* Sr₄In₃AuN₄ (space group I4mm), +1.5% equibiaxial strain in (001): hybrid DFT (HSE06) computed band gap 0.0 eV
* YbBr₂ (space group Pnnm): MS-PBEl (remark: 4f levels left out) computed band gap 5.2 eV
* BaSrO4 (space group C2/m), at 4 GPa: DFT-PBEsol computed band gap 2.5 eV
* AgCuHgGeTe₄ (space group P1): N12 computed band gap 0.0 eV